crystal & space group & case & theory & remark & result \\
\hline
monoclinic CdHgSTe & Pm & neutral Hg antisite on the Cd site (next to 2 S and 2 Te), simulation box of 24 atoms & HSEsol+SOC & - & calculated gap between filled and empty levels 0.163 eV \\
trigonal Zn3Se2Te & P3m1 & neutral Cu at an interstitial site, simulation box of 24 atoms & DD-r²SCANH & - & calculated gap between filled and empty levels 0.000 eV \\
CuHgF5 & C2/m & Cd substituting for Hg, 1 in 4 & SCAN0 & - & calculated gap between filled and empty levels 3.498 eV; net spin moment of the cell 0.000 μB; largest spin moment on one atom 1.330 μB \\
monoclinic In3GaAl2P6 & Pm & neutral P antisite on the Al site (site 1 of 2), simulation box of 24 atoms & PBEsol+SOC & - & calculated gap between filled and empty levels 0.000 eV \\
triclinic CrGaSe3 & P-1 & Ge on the Ga site, 1 of 6 replaced & rVV10 & - & calculated gap between filled and empty levels 0.165 eV \\
In4Ga3Sb7 & Imm2 & neutral Ga vacancy (site 3 of 3), 28-atom cell & r²SCAN+D4 & - & calculated gap between filled and empty levels 0.000 eV \\
trigonal InSiTe3 & P-31m & Sn on the Te site, 1 of 18 replaced & rVV10 & - & calculated gap between filled and empty levels 0.000 eV \\
triclinic La2BiO5 & P1 & - & GGA-PBEsol & - & calculated gap between filled and empty levels 0.892 eV \\
trigonal Sr3Ga3Ge2TaO14 & P321 & neutral vacancy on the Ge sublattice, simulation box of 46 atoms & WC & - & calculated gap between filled and empty levels 0.000 eV \\
hexagonal Na2NbVS4 & P-6m2 & neutral vacancy on the S sublattice (3-fold site), simulation box of 32 atoms & r²SCAN & doubtful: the moment doesn't fit the electron count, so bands are partly filled on this k-mesh & calculated gap between filled and empty levels 0.000 eV \\
monoclinic In7GaP7Sb & Cm & - & r²SCAN+D4 & - & calculated gap between filled and empty levels 0.181 eV \\
Ge3Si5 & P-4m2 & neutral Si vacancy (next to 4 Si), 32-atom cell & GGA-PBEsol & - & calculated gap between filled and empty levels 0.000 eV \\